Simulation summary

Within PBEsol, the neutral Ni vacancy (V_Ni) (site 2 of 5) in Co3Ni5 in No. 25 (32-atom cell, Co-rich growth conditions) is found to have a formation energy of 1.6 eV.

Neutral antisite Mo on the Ti sublattice (Mo_Ti) in TiTa3Mo4 in No. 123 (32-atom cell, chemical potentials of the pure elements) was studied in r²SCAN+SOC (remark: doubtful: it includes the strain energy of another functional's geometry), where its formation energy equals -0.3 eV.

A neutral S vacancy (site 3 of 4) in TaNb2WS8 in P-6m2 (48-atom cell, from the pure elements) was studied in r²SCAN+D3(BJ), where its formation energy equals 2.6 eV.

A neutral Sn-on-Se antisite (next to 1 Pd and 2 Sn) in PdSnSe4 in C2/m (36-atom cell, from the pure elements) was studied in optB88-vdW (remark: doubtful: it includes the strain energy of another functional's geometry), where its formation energy equals 0.7 eV.